Calculated properties

| crystal | space group | case | theory | mean lateral strain ε_lat [%] |
|---|---|---|---|---|
| tetragonal NaBa4Bi3O | I4/mcm, #140 | uniaxially strained by +3% along [001] | DFT (PBEsol) | -0.903 |